Calculated properties

Q: What does r2SCAN meta-GGA give for KRhSn2S6 (space group P-31m)?
A: The theoretical bandgap is 2.14 eV.

Q: What does PBEsol+DMFT at 600 K, paramagnetic give for Sr₃CrRuO₇ (space group No. 107) (double counting: following, kelvin: 600)?
A: The paramagnetic DMFT band gap is 0.7 eV, the maximum single-axis long-lived local moment of the paramagnetic phase from DMFT is 2.8 Bohr magnetons and the largest instantaneous local magnetic moment along one axis from DMFT is 3.04 Bohr magnetons.